We ran r²SCAN on Ca2CoIr3 (space group R-3m) and found that its unsigned quadrupole coupling constant (QCC) of Co is 62.7 MHz and its highest nuclear quadrupole resonance frequency of cobalt is 13.4 MHz. When LaCuGa (space group P63/mmc) is calculated with r²SCAN, the unsigned quadrupole coupling constant (QCC) of Cu is 41.0 MHz, the highest nuclear quadrupole resonance frequency of copper is 20.5 MHz, the principal EFG component Vzz at the Ga site is 7.11 ×10²¹ V/m², the Ga quadrupolar asymmetry parameter ηQ is 0.00, the unsigned quadrupole coupling constant (QCC) of Ga is 29.4 MHz and the highest nuclear quadrupole resonance frequency of gallium is 14.7 MHz. We ran r²SCAN on Ca2MnPt3Si4 (space group P-4m2) and found that its unsigned quadrupole coupling constant (QCC) of Mn is 10.1 MHz and its highest nuclear quadrupole resonance frequency of manganese is 3.01 MHz. When Mg2VO3(PO4) (space group Cm) is calculated with r²SCAN, the unsigned quadrupole coupling constant (QCC) of V is 11.1 MHz, the highest nuclear quadrupole resonance frequency of vanadium is 2.34 MHz, the principal EFG component Vzz at the P site is 3.82 ×10²¹ V/m² and the P quadrupolar asymmetry parameter ηQ is 0.19. We ran r²SCAN+rVV10 on KCsSiTeS2 (space group C2/m) and found that its unsigned quadrupole coupling constant (QCC) of K is 2.01 MHz, its highest nuclear quadrupole resonance frequency of potassium is 1.06 MHz, its principal EFG component Vzz at the Si site is -3.08 ×10²¹ V/m², its Si quadrupolar asymmetry parameter ηQ is 0.82, its principal EFG component Vzz at the Te site is 52.3 ×10²¹ V/m² and its Te quadrupolar asymmetry parameter ηQ is 0.13. We ran r²SCAN on Zn2CaSr (space group Pmc21) and found that its unsigned quadrupole coupling constant (QCC) of Ca is 2.09 MHz and its highest nuclear quadrupole resonance frequency of calcium is 0.416 MHz. When CuNaF2 (space group R-3m) is calculated with r²SCAN, the unsigned quadrupole coupling constant (QCC) of Cu is 28.1 MHz, the highest nuclear quadrupole resonance frequency of copper is 14.0 MHz, the principal EFG component Vzz at the F site is 9.49 ×10²¹ V/m² and the F quadrupolar asymmetry parameter ηQ is 0.00. We ran r²SCAN+rVV10 on orthorhombic InLiSe2 and found that its unsigned quadrupole coupling constant (QCC) of In is 11.9 MHz and its highest nuclear quadrupole resonance frequency of indium is 1.90 MHz. We ran r²SCAN on LiBO2 (space group I-42d) and found that its unsigned quadrupole coupling constant (QCC) of B is 0.012 MHz, its highest nuclear quadrupole resonance frequency of boron is 0.006 MHz, its principal EFG component Vzz at the O site is 9.43 ×10²¹ V/m², its O quadrupolar asymmetry parameter ηQ is 0.47, its unsigned quadrupole coupling constant (QCC) of O is 5.84 MHz and its highest nuclear quadrupole resonance frequency of oxygen is 1.68 MHz. We ran r²SCAN on EuAs2O6 (space group P-31m) and found that its unsigned quadrupole coupling constant (QCC) of As is 7.91 MHz, its highest nuclear quadrupole resonance frequency of arsenic is 3.96 MHz, its principal EFG component Vzz at the O site is -10.9 ×10²¹ V/m², its O quadrupolar asymmetry parameter ηQ is 0.96, its unsigned quadrupole coupling constant (QCC) of O is 6.72 MHz and its highest nuclear quadrupole resonance frequency of oxygen is 1.79 MHz. We ran r²SCAN on ZnAu2Nb (space group P4/mmm) and found that its unsigned quadrupole coupling constant (QCC) of Zn is 0.623 MHz and its highest nuclear quadrupole resonance frequency of zinc is 0.187 MHz. We ran r²SCAN+rVV10 on NaCl·2H2O (space group P21/c) and found that its unsigned quadrupole coupling constant (QCC) of Cl is 3.18 MHz and its highest nuclear quadrupole resonance frequency of chlorine is 1.64 MHz. When perovskite-type RbNbO3 (space group Amm2) is calculated with r²SCAN, the unsigned quadrupole coupling constant (QCC) of Nb is 52.9 MHz and the highest nuclear quadrupole resonance frequency of niobium is 8.57 MHz. When PtCrTi2N (space group P4/mmm) is calculated with r²SCAN, the unsigned quadrupole coupling constant (QCC) of Cr is 17.0 MHz, the highest nuclear quadrupole resonance frequency of chromium is 8.52 MHz, the principal EFG component Vzz at the N site is 1.36 ×10²¹ V/m², the N quadrupolar asymmetry parameter ηQ is 0.25, the unsigned quadrupole coupling constant (QCC) of N is 0.671 MHz and the highest nuclear quadrupole resonance frequency of nitrogen is 0.544 MHz. When CuRuLa3 (space group C2/m) is calculated with r²SCAN, the unsigned quadrupole coupling constant (QCC) of Cu is 22.1 MHz and the highest nuclear quadrupole resonance frequency of copper is 11.6 MHz. We ran r²SCAN on Al2Cu5Ni (space group Pbam) and found that its unsigned quadrupole coupling constant (QCC) of Al is 1.54 MHz and its highest nuclear quadrupole resonance frequency of aluminum is 0.460 MHz.